At the r2SCAN+rVV10 level, Ir₃Te₈ [R-3, #148] shows a real part ε_1 of the complex permittivity for 633 nm light of 17 and an imaginary part of the dielectric function at 633 nm of 19.

At the r2SCAN shifted to the HSE06 gap level, BBe₂F₂O₃Tl [R32, #155] shows a direct absorption onset at α = 1 μm⁻¹ of 6.48 eV, a calculated E_onset − E_g of 0.90 eV, a direct absorption onset at α = 10 μm⁻¹ of 6.72 eV, an α_direct at λ = 589 nm of 0.00 per μm and a maximum theoretical PV efficiency for a 0.5-micrometer-thick absorber (direct absorption only) of 0.0 %.